DFT results

rhombohedral Mg$_4$Pd$_3$Au (R$\bar{3}$m) / r2SCAN meta-GGA / computed band gap 0.00 eV
β-Ga$_2$O$_3$, interstitial vanadium diffusion, q = +3, unpaired electrons: 2 / RPA+ on HSE06's orbitals (remark: In r2SCAN a form with the displaced host atom further from the guest, or the host further rearranged, lies up to 0.2 eV below the lowest compact form; this method missed its lab check) / migration barrier along [0 0 1] 0.73 eV
rhombohedral V$_2$PdC (R$\bar{3}$m), (10$\bar{1}$1) face, terminated by half a layer of Pd over V / r2SCAN meta-GGA / Pd surface-atom displacement along the outward normal, referenced to the slab center -0.24 angstrom
orthorhombic (NH$_4$)$_2$VOF$_4$ (Pna2$_1$), (100) face, terminated by half a layer of H over NH$_2$ (out of NH$_2$V), O, 2 F (out of HF$_2$), H (out of HF$_2$), V (out of NH$_2$V), H, H, half a layer of H and H / r2SCAN+U+rVV10 / atom-projected moment m of the V atoms closest to the surface 0.73 μB
monoclinic La$_4$Al$_2$O$_9$ (P2$_1$/c), Zr dopant on a La site (Zr$_{\mathrm{La}}$), 4e site (0.47, 0.58, 0.19) / r2SCAN with HSE06 band edges / (+1/0) charge transition level above the VBM 5.11 eV / (+1/0) charge transition level below the CBM 0.60 eV / (0/-1) charge transition level above the VBM 5.45 eV / (0/-1) charge transition level below the CBM 0.26 eV
orthorhombic Rh$_2$Se$_3$ (Pbcn) / r2SCAN meta-GGA / d$_{NN}$(Rh–Se) 2.44 angstrom
Heusler Rh$_2$MnAl, neutral Mn-site vacancy (V$_{\mathrm{Mn}}$), manganese-rich environment / r2SCAN meta-GGA / formation energy before relaxation 2.50 eV / ΔM$_{tot}$ 4.7 μB
wurtzite GaN (P6$_3$mc), Al–vacancy defect pair (Al$_{\mathrm{Ga}}$–V$_{\mathrm{Ga}}$) / HSE06 hybrid DFT (remark: shallow levels aren't counted) / maximum stable charge 1 e / lowest stable charge state -3 e